Computed values

Crystal & Space group & System & Theory & Remark & Result \\
\hline
Cu$_2$RhMg$_3$(10$\bar{1}$0) surface & P$\bar{3}$m1, No. 164 & 7.6 Å film & BEEF-vdW & - & electronic DOS in a window of about ±0.2 eV centered on the Fermi energy 0.376 states/eV per atom \\
WV$_2$Si$_2$ & P4/mbm, No. 127 & - & LDA & - & electronic DOS in a window of about ±0.2 eV centered on the Fermi energy 0.832 states/eV per atom \\
stage-2 lithiated graphite (LiC$_{12}$) & - & 2D slab, 3 layers & rev-vdW-DF2 & - & electronic DOS in a window of about ±0.2 eV centered on the Fermi energy 0.138 states/eV per atom \\
Ti3RuPd4 & P4/mmm & (110) surface, 9.0 Å film & r2SCAN & - & electronic DOS in a window of about ±0.2 eV centered on the Fermi energy 0.713 states/eV per atom \\
IrRu$_3$ & P$\bar{6}$m2, No. 187 & - & PBEsol & - & electronic DOS in a window of about ±0.2 eV centered on the Fermi energy 0.749 states/eV per atom; mean Fermi velocity ⟨v$_F$⟩ 6.176 10⁵ m/s \\
TaHf$_2$Se$_3$Te$_3$ & Cm, No. 8 & 2D slab, 2 layers & rVV10 & - & electronic DOS in a window of about ±0.2 eV centered on the Fermi energy 0.418 states/eV per atom \\
Sn$_2$Au$_2$Sr$_3$ & C2/m, No. 12 & - & PBEsol & - & electronic DOS in a window of about ±0.2 eV centered on the Fermi energy 0.456 states/eV per atom; G$_{VRH}$ 20.65 GPa; VRH Young's modulus 53.39 GPa; Hill-averaged Poisson ratio 0.293; v$_L$ (polycrystal) 3.145 km s⁻¹; polycrystalline transverse sound velocity 1.703 km s⁻¹ \\
Heusler GaPd$_2$Sc(110) surface & - & 20.0 Å film & r2SCAN & - & electronic DOS in a window of about ±0.2 eV centered on the Fermi energy 0.498 states/eV per atom \\
NiSrGe$_2$(100) surface & Cmmm, No. 65 & 6.2 Å film & HSEsol & - & electronic DOS in a window of about ±0.2 eV centered on the Fermi energy 0.380 states/eV per atom \\
MoNi5 & Cmmm & - & r2SCAN & - & electronic DOS in a window of about ±0.2 eV centered on the Fermi energy 0.877 states/eV per atom \\
La2Ni3Si2 & C2/m & - & HSE12 & - & electronic DOS in a window of about ±0.2 eV centered on the Fermi energy 0.475 states/eV per atom \\
Sn$_2$AuPtSr & - & (100)-cut slab, about 9 Å thick (on the ordered crystal's own axes), with Pb for the outermost Sn & mBEEF & doubtful & electronic DOS in a window of about ±0.2 eV centered on the Fermi energy 0.468 states/eV per atom \\
Hf$_2$AsP & P6$_3$/mmc, No. 194 & - & r2SCAN-L & - & electronic DOS in a window of about ±0.2 eV centered on the Fermi energy 0.241 states/eV per atom \\
TlSe-type GaInSe$_2$(100) surface & - & 12.2 Å film & HISS & - & electronic DOS in a window of about ±0.2 eV centered on the Fermi energy 0.100 states/eV per atom \\
Cu$_2$SiSe$_4$(101) surface & I$\bar{4}$2m, No. 121 & 18.9 Å film & WC & - & electronic DOS in a window of about ±0.2 eV centered on the Fermi energy 0.739 states/eV per atom \\
NiPd$_2$RuGe$_2$(100) surface & P4$_2$/nmc, No. 137 & 3.7 Å film & PBEsol & - & electronic DOS in a window of about ±0.2 eV centered on the Fermi energy 0.974 states/eV per atom; spin polarization around the Fermi energy -12.71 %; largest local magnetic moment (spin contribution) 0.499 μ_B \\
NiPd$_2$Te$_2$(010) surface & Ibam, No. 72 & 22.5 Å film & HSE06 & - & electronic DOS in a window of about ±0.2 eV centered on the Fermi energy 0.426 states/eV per atom \\
SnInAu$_2$(100) surface & Pmmn, No. 59 & 8.5 Å film & PBEsol & - & electronic DOS in a window of about ±0.2 eV centered on the Fermi energy 0.458 states/eV per atom \\
IrTiGe & P$\bar{6}$m2, No. 187 & - & PBEsol & - & electronic DOS in a window of about ±0.2 eV centered on the Fermi energy 0.650 states/eV per atom; mean Fermi velocity ⟨v$_F$⟩ 4.335 10⁵ m/s; G$_{VRH}$ 84.42 GPa; VRH Young's modulus 223.6 GPa; single-crystal elastic constant C11 390.6 GPa; single-crystal elastic constant C12 236.7 GPa \\
MnNb$_2$Si$_2$(100) surface & P4/mbm, No. 127 & 12.6 Å film & HISS & not the ground state & electronic DOS in a window of about ±0.2 eV centered on the Fermi energy 0.297 states/eV per atom; spin polarization around the Fermi energy 34.53 %; largest local magnetic moment (spin contribution) 4.311 μ_B \\
Rh$_3$Ta(0001) surface & P6$_3$/mmc, No. 194 & 6.6 Å film & r2SCAN & - & electronic DOS in a window of about ±0.2 eV centered on the Fermi energy 1.069 states/eV per atom \\
InPd$_2$Y$_2$ & - & (100)-cut slab, about 8 Å thick, with Pt for the outermost Pd & LDA & - & electronic DOS in a window of about ±0.2 eV centered on the Fermi energy 0.694 states/eV per atom \\
CrAuTe$_2$(11$\bar{2}$0) surface & R$\bar{3}$m, No. 166 & 5.9 Å film & HSE06 & - & electronic DOS in a window of about ±0.2 eV centered on the Fermi energy 0.191 states/eV per atom; spin polarization around the Fermi energy 99.13 %; largest local magnetic moment (spin contribution) 3.710 μ_B \\
PdCo$_4$(10$\bar{1}$1) surface & R$\bar{3}$m, No. 166 & 6.6 Å film & r2SCAN & - & electronic DOS in a window of about ±0.2 eV centered on the Fermi energy 0.888 states/eV per atom; spin polarization around the Fermi energy -70.16 %; largest local magnetic moment (spin contribution) 2.167 μ_B \\
NiFeCaAs$_2$ & I$\bar{4}$m2, No. 119 & - & HSE06 & not the ground state & electronic DOS in a window of about ±0.2 eV centered on the Fermi energy 0.340 states/eV per atom; spin polarization around the Fermi energy -17.77 %; largest local magnetic moment (spin contribution) 3.039 μ_B \\
HoCu2In & Fm-3m & - & HSE03 & - & electronic DOS in a window of about ±0.2 eV centered on the Fermi energy 1.680 states/eV per atom; spin polarization around the Fermi energy -75.93 %; largest local magnetic moment (spin contribution) 3.449 μ_B \\
Pt$_3$Ca$_4$ & R$\bar{3}$m, No. 166 & - & PBEsol & - & electronic DOS in a window of about ±0.2 eV centered on the Fermi energy 0.336 states/eV per atom \\
NiPt$_2$(001) surface & I4/mmm, No. 139 & 22.0 Å film & HSEsol & - & electronic DOS in a window of about ±0.2 eV centered on the Fermi energy 0.384 states/eV per atom; spin polarization around the Fermi energy -25.53 %; largest local magnetic moment (spin contribution) 1.339 μ_B \\
Ag$_4$Sc(110) surface & I4/m, No. 87 & 4.6 Å film & AM05 & doubtful & electronic DOS in a window of about ±0.2 eV centered on the Fermi energy 0.549 states/eV per atom \\
In$_3$AgIr$_2$Y$_3$(10$\bar{1}$0) surface & P$\bar{6}$2m, No. 189 & 6.6 Å film & PBEsol & doubtful & electronic DOS in a window of about ±0.2 eV centered on the Fermi energy 0.804 states/eV per atom \\
AgAu$_4$Nb(110) surface & P4/mmm, No. 123 & 8.1 Å film & MS-PBEl & - & electronic DOS in a window of about ±0.2 eV centered on the Fermi energy 0.606 states/eV per atom \\
CuSn4 & P4/nbm & (101) surface, 6.4 Å film & LDA & - & electronic DOS in a window of about ±0.2 eV centered on the Fermi energy 0.434 states/eV per atom \\